According to DD-PBE0 on HSE06 geometries, hafnium-site manganese (MnHf) in hafnon (hafnium(IV) silicate) (charge 0, spin 3/2, about C2v symmetry, nucleus: O with 1 Si at 1.64 Å, 1 Mn at 1.91 Å and 1 Hf at 2.19 Å, 1.91 Å from the atom with the most spin, mean of 2 alike) has a Fermi contact hyperfine coupling a_iso of ¹⁷O of 2.47 MHz, an axial component of the ¹⁷O hyperfine tensor, (A∥ − A_iso)/2 of 6.02 MHz, a ¹⁷O nuclear quadrupole coupling e²Qq/h of 5.85 MHz and a net unpaired spin inside the atomic Voronoi polyhedron of -0.079 electrons.
At the r2SCAN on HSE06 geometries level, a niobium–chlorine defect pair (NbZr–ClO) in monoclinic zirconium(IV) oxide (charge -1, spin 1/2, on the O site with 3 Zr at a mean 2.09 Å, about C1 symmetry, nucleus: O with 3 Zr at 2.12 to 2.18 Å and 1 Nb at 2.20 Å, 2.2 Å from the atom with the most spin) (remark: in a test radical the isotropic part was over 25% off the all-electron value) shows a Fermi contact hyperfine coupling a_iso of ¹⁷O of -4.80 MHz and an axial component of the ¹⁷O hyperfine tensor, (A∥ − A_iso)/2 of -4.85 MHz.
According to r2SCAN on HSE06 geometries, Na on Mg's site next to a vacancy of Mg in MgO (Fm-3m) (charge +1, spin 2, about C2v symmetry, nucleus: O with 6 Mg at 2.06 to 2.14 Å, 5.83 Å from the atom with the most spin, mean of 2 alike) (remark: in a test radical the isotropic part was over 25% off the all-electron value) has a Fermi contact hyperfine coupling a_iso of ¹⁷O of -1.09 MHz and an axial component of the ¹⁷O hyperfine tensor, (A∥ − A_iso)/2 of -1.78 MHz.
At the HSE06 level, a sulfur–aluminum defect pair (SO–AlSi) in α-quartz silicon(IV) oxide (P3_221) (charge +2, spin 1/2, about C1 symmetry, nucleus: O with 2 Si at 1.62 to 1.63 Å, 2.85 Å from the atom with the most spin) shows a Fermi contact hyperfine coupling a_iso of ¹⁷O of -12.8 MHz, an axial component of the ¹⁷O hyperfine tensor, (A∥ − A_iso)/2 of -4.30 MHz, a ¹⁷O nuclear quadrupole coupling e²Qq/h of -5.24 MHz, an asymmetry parameter η of 0.29, a net unpaired spin inside the atomic Voronoi polyhedron of 0.029 electrons and a s-orbital spin population in the atom's PAW sphere of 0.002 electrons.
At the DD-PBE0 on HSE06 geometries level, germanium-site cobalt (CoGe) in argutite (germanium(IV) oxide) (charge 0, spin 1/2, about D2h symmetry, nucleus: O with 3 Ge at 1.88 to 1.91 Å, 3.92 Å from the atom with the most spin, mean of 8 alike) shows a Fermi contact hyperfine coupling a_iso of ¹⁷O of -0.42 MHz, an axial component of the ¹⁷O hyperfine tensor, (A∥ − A_iso)/2 of -0.41 MHz, a ¹⁷O nuclear quadrupole coupling e²Qq/h of 8.02 MHz and a net unpaired spin inside the atomic Voronoi polyhedron of 0.001 electrons.
At the HSE06 level, zirconium-site yttrium (YZr) in ordered Hf0.5Zr0.5O2 (Pc) (polar orthorhombic phase, Hf and Zr in alternate (001) planes, charge +1, spin 1, about C1 symmetry, nucleus: O with 2 Hf at 2.08 to 2.13 Å, 1 Zr at 2.20 Å and 1 Y at 3.04 Å, 4.61 Å from the atom with the most spin) (remark: a lower, rearranged state exists) shows a Fermi contact hyperfine coupling a_iso of ¹⁷O of -3.85 MHz, an axial component of the ¹⁷O hyperfine tensor, (A∥ − A_iso)/2 of -4.05 MHz, a ¹⁷O nuclear quadrupole coupling e²Qq/h of 0.82 MHz, an asymmetry parameter η of 0.60, a net unpaired spin inside the atomic Voronoi polyhedron of 0.045 electrons and a s-orbital spin population in the atom's PAW sphere of 0.001 electrons.
According to DD-PBE0 on HSE06 geometries, a hydrogen–fluorine defect pair (H_i–F_O) in zircon (ZrSiO4) (charge +1, spin 1/2, about C1 symmetry, nucleus: O with 1 Si at 1.61 Å and 2 Zr at 2.21 to 2.23 Å, 2.21 Å from the atom with the most spin) (remark: this charge is never the stable one) has a Fermi contact hyperfine coupling a_iso of ¹⁷O of 2.39 MHz, an axial component of the ¹⁷O hyperfine tensor, (A∥ − A_iso)/2 of -2.05 MHz and a net unpaired spin inside the atomic Voronoi polyhedron of 0.039 electrons.
According to HSE06, an yttrium–magnesium defect pair (YAl–MgAl) in α-aluminum(III) oxide (charge 0, spin 1/2, about C1 symmetry, nucleus: O with 3 Al at 1.87 to 1.97 Å and 1 Mg at 2.30 Å, with the most spin) has a Fermi contact hyperfine coupling a_iso of ¹⁷O of -51.6 MHz, an axial component of the ¹⁷O hyperfine tensor, (A∥ − A_iso)/2 of -98.0 MHz, a ¹⁷O nuclear quadrupole coupling e²Qq/h of -9.96 MHz, an asymmetry parameter η of 0.26, a net unpaired spin inside the atomic Voronoi polyhedron of 0.605 electrons and a s-orbital spin population in the atom's PAW sphere of 0.011 electrons.
At the PBEsol on HSE06 geometries level, a tungsten–scandium defect pair (WHf–ScHf) in monoclinic hafnium(IV) oxide (P2_1/c) (charge +2, spin 1/2, about C1 symmetry, nucleus: O with 3 Hf at 2.03 to 2.16 Å, 2.75 Å from the atom with the most spin) shows a Fermi contact hyperfine coupling a_iso of ¹⁷O of -5.05 MHz, an axial component of the ¹⁷O hyperfine tensor, (A∥ − A_iso)/2 of -13.6 MHz, a ¹⁷O nuclear quadrupole coupling e²Qq/h of -1.41 MHz and a net unpaired spin inside the atomic Voronoi polyhedron of 0.087 electrons.
According to r2SCAN on HSE06 geometries, a germanium–fluorine defect pair (GeY–FO) in cubic yttrium sesquioxide (charge -1, spin 1/2, on the Y site with 6 O at a mean 2.28 Å, about C1 symmetry, nucleus: O with 3 Y at 2.18 to 2.20 Å, 3.18 Å from the atom with the most spin) (remark: in a test radical the isotropic part was over 25% off the all-electron value) has a Fermi contact hyperfine coupling a_iso of ¹⁷O of -12.6 MHz and an axial component of the ¹⁷O hyperfine tensor, (A∥ − A_iso)/2 of -2.92 MHz.
At the r2SCAN on HSE06 geometries level, a titanium–lithium defect pair (TiGa–LiGa) in β-gallium sesquioxide (C2/m) (charge 0, spin 1/2, on the Ga site with 4 O at a mean 1.84 Å and the Ga site with 6 O at a mean 2.00 Å, about C1 symmetry, nucleus: O with 2 Ga at 1.89 to 2.01 Å and 1 Li at 1.95 Å, with the most spin) (remark: in a test radical the isotropic part was over 25% off the all-electron value) shows a Fermi contact hyperfine coupling a_iso of ¹⁷O of -102 MHz and an axial component of the ¹⁷O hyperfine tensor, (A∥ − A_iso)/2 of -116 MHz.
According to r2SCAN on HSE06 geometries, tin-site platinum (PtSn) in rutile tin(IV) oxide (charge +1, spin 1/2, about D2h symmetry, nucleus: O with 1 Pt at 2.00 Å and 2 Sn at 2.08 to 2.11 Å, 2.0 Å from the atom with the most spin, mean of 4 alike) (remark: in a test radical the isotropic part was over 25% off the all-electron value) has a Fermi contact hyperfine coupling a_iso of ¹⁷O of -4.87 MHz and an axial component of the ¹⁷O hyperfine tensor, (A∥ − A_iso)/2 of -7.05 MHz.
At the r2SCAN on HSE06 geometries level, Li on Zn's site next to a vacancy of O in wurtzite ZnO (P63mc) (charge 0, spin 1/2, about Cs symmetry, nucleus: O with 4 Zn at 1.94 to 1.99 Å, 1.94 Å from the atom with the most spin, mean of 2 alike, the higher in isotropic coupling's size of 2 such) (remark: this charge is never the stable one; in a test radical the isotropic part was over 25% off the all-electron value) shows a Fermi contact hyperfine coupling a_iso of ¹⁷O of -24.2 MHz and an axial component of the ¹⁷O hyperfine tensor, (A∥ − A_iso)/2 of -5.44 MHz.
At the DD-PBE0 on HSE06 geometries level, a silicon–nitrogen defect pair (SiLa–NO) in A-type lanthanum sesquioxide (charge +3, spin 1/2, on the O site with 4 La at a mean 2.39 Å, about C1 symmetry, nucleus: O with 5 La at 2.41 to 2.99 Å, 3.13 Å from the atom with the most spin) shows a Fermi contact hyperfine coupling a_iso of ¹⁷O of -5.93 MHz, an axial component of the ¹⁷O hyperfine tensor, (A∥ − A_iso)/2 of -4.10 MHz, a ¹⁷O nuclear quadrupole coupling e²Qq/h of 1.13 MHz and a net unpaired spin inside the atomic Voronoi polyhedron of 0.024 electrons.
According to HSE06, oxygen-site phosphorus (PO) in bixbyite diindium trioxide (charge +2, spin 1/2, about C1 symmetry, nucleus: O with 4 In at 2.13 to 2.25 Å, 2.95 Å from the atom with the most spin) (remark: this charge is never the stable one) has a Fermi contact hyperfine coupling a_iso of ¹⁷O of -13.6 MHz, an axial component of the ¹⁷O hyperfine tensor, (A∥ − A_iso)/2 of -7.97 MHz, a ¹⁷O nuclear quadrupole coupling e²Qq/h of 1.89 MHz, an asymmetry parameter η of 0.59, a net unpaired spin inside the atomic Voronoi polyhedron of 0.048 electrons and a s-orbital spin population in the atom's PAW sphere of 0.002 electrons.
At the PBEsol on HSE06 geometries level, titanium-site technetium (TcTi) in rutile titanium(IV) oxide (P4_2/mnm) (charge +2, spin 1/2, about C2 symmetry, nucleus: O with 1 Tc at 1.89 Å and 2 Ti at 2.04 to 2.07 Å, 1.89 Å from the atom with the most spin, mean of 4 alike) shows a Fermi contact hyperfine coupling a_iso of ¹⁷O of 1.19 MHz, an axial component of the ¹⁷O hyperfine tensor, (A∥ − A_iso)/2 of -10.4 MHz, a ¹⁷O nuclear quadrupole coupling e²Qq/h of -2.04 MHz and a net unpaired spin inside the atomic Voronoi polyhedron of 0.058 electrons.